Simulation summary

When a (1 0 1)-oriented surface of intermetallic RbFe₂Bi₂ in I4/mmm, No. 139 (slab thickness = 10.5 Å) is calculated with PBEsol, the work function is 3.00 eV.
We ran LDA on a (1 0 0)-oriented surface of ordered Hf₀.₅Ti₀.₅GeSi in C2, No. 5 (slab thickness = 4.3 Å) and found that its work function is 4.37 eV.
We ran r2SCAN on the (100) surface of La3Sc in Imm2 (7.2 Å film) and found that its work function is 2.78 eV.
We ran PBEsol on a (1 0 0)-oriented surface of TiGeSb in P4/nmm, No. 129 (slab thickness = 9.2 Å) and found that its work function is 4.30 eV.